We ran DFT-r2SCAN on Lu₃ScO₆ (space group R3̄, rhombohedral) and found that its bulk elastic modulus is 168 GPa.

We ran DFT-r2SCAN on ordered Ge₀.₅Si₀.₅O₂ (space group P3₁21, trigonal) and found that its bulk elastic modulus is 43 GPa.